Computed values

Crystal	Space group	Method	Remark	Hole effective mass mh* harmonically averaged over directions [m₀]
ordered Mg0.5Zn0.5SnO3	R3	r²SCAN+rVV10	-	2.039
BaCaMo2O8	I-4	WC	doubtful	2.432